We ran r²SCAN + T-matrix and Boltzmann transport on a H dopant on a C site in zinc-blende SiC (N_defect = 1e20 cm^-3, charge state +3, free-carrier scattering omitted) (remark: this method missed its lab check on dopants that give free carriers; the defect's scattering is probably a little low; rough, as an atom is too loosely held to be harmonic) and found that its lattice thermal conductivity at 200 K is 234 W/(m K), its lattice thermal conductivity at 400 K is 148 W/(m K) and its lattice thermal conductivity at 600 K is 110 W/(m K).